Within r2SCAN+rVV10, tetragonal LaOF in #129 is found to have a theoretical band gap of 5.01 eV.
In the lab, GeSe (orthorhombic, Pnma) shows a band gap of 1.16 eV. GeSe in #186 was studied in HSE06, where its theoretical band gap equals 1.78 eV.
CaMgSn2O6 in R3 was studied in DD-r2SCANH with spin-orbit coupling, where its theoretical band gap equals 5.29 eV.
KYNi4Ge4 in #123 was studied in r2SCAN, where its theoretical band gap equals 0.00 eV.
Ca2BiI in #141 was studied in HSE06, where its theoretical band gap equals 1.62 eV.
Within r2SCAN, SmPd2Au3 in #44 (remark: 4f levels left out) is found to have a theoretical band gap of 0.00 eV.
BeAl4B2O10 in P-1 was studied in r2SCAN, where its theoretical band gap equals 6.91 eV.
Measurements on Cs2Ag2SnS4 (orthorhombic) find a band gap of 2.72 eV. Within r2SCAN, Cs2Ag2SnS4 in #13 is found to have a theoretical band gap of 1.98 eV.